Compound  Symmetry  Theory  Remark  Formation energy from the elements [eV/atom]
ZrCuSi  #194  DFT-PBEsol  -  -0.70
Mg<sub>2</sub>FePtO<sub>6</sub>  #148  DFT-r2SCAN  -  -1.75
Pb<sub>4</sub>CdTe<sub>5</sub>  #187  TPSS  doubtful: it includes the strain energy of another functional's geometry  -0.27
Hf2CAs  P63/mmc  TPSS  -  -1.09
TiP-type HfAs  #194  DFT-r2SCAN  -  -1.16
Ti<sub>2</sub>NiAl<sub>3</sub>  #166  DFT-HSE06  -  -0.50
SrCa3Au4  P3m1  PET-OMat-S (machine-learned potential)  -  -0.60
Sc<sub>2</sub>W  #139  r2SCAN+SOC  doubtful: it includes the strain energy of another functional's geometry  0.34